DFT results

Q: What does LDA give for BeHgS2 (space group Cm) (+1.5% biaxial strain in the (001) plane, other dimensions held)?
A: The calculated minimum direct energy gap is 0.966 eV.

Task: estimate the r²SCAN result for SiGe (space group P-3m1).
Answer: formation energy from the elements 0.03 eV/atom

Q: What does HSE give for InB3Sb2As2 (space group Amm2, No. 38) (biaxially strained by -1.5% in the (001) plane)?
A: The DOS within ~0.2 eV of E_F is 0.147 states/eV per atom, the energy difference ΔE with respect to the unstrained lattice is 4.815 meV/atom and the average of the two in-plane principal stresses (tension taken as positive) is -2.562 GPa.

Task: estimate the HSE06+D3(BJ) result for Ti3TeS5 (space group Cm).
Answer: formation energy from the elements -1.31 eV/atom

Q: What does vdW-DF-cx give for the Sc-Au-Cu compound Sc2AuCu (space group Fm-3m, No. 225)?
A: The DOS within ~0.2 eV of E_F is 0.678 states/eV per atom and the average Fermi velocity is 4.191 10⁵ m/s.

Task: estimate the GGA-PBEsol result for SrAg2GeCl6 (space group R3, No. 146).
Answer: atomic volume 25.4 Å³/atom

Q: What does r²SCAN+rVV10 give for the barium cobalt nickel phosphide BaCoNiP2 (space group I-4m2, No. 119)?
A: The magnetic moment is 0.30 Bohr magnetons per atom.

Task: estimate the GGA-PBEsol result for CrVMoTaC2 (space group P4mm, No. 99) (under uniaxial strain of -1% in the [110] direction).
Answer: atomic volume 11.2 Å³/atom

Q: What does HSE12 give for the barium strontium hafnium oxide Ba3SrHf4O12 (space group Amm2, No. 38)?
A: The calculated minimum direct energy gap is 5.904 eV.

Q: What does LDA give for P3Cl (space group Cmc2_1, No. 36) (remark: doubtful)?
A: The formation energy from the elements is -0.01 eV/atom.

Q: What does LDA give for Hf3TiSe5Te3 (space group P3m1)?
A: The DOS within ~0.4 eV of E_F is 0.308 states/eV per atom.

Q: What does r²SCAN give for the tantalum vanadium carbide Ta3VC4 (space group Pm-3m, No. 221)?
A: The density ρ is 12.47 g cm⁻³, the mean NN distance is 2.202 Å, the a-axis length is 4.405 Å, the average bond length from Ta to its 6 closest atoms is 2.202 Å and the average bond length from V to its 6 closest atoms is 2.202 Å.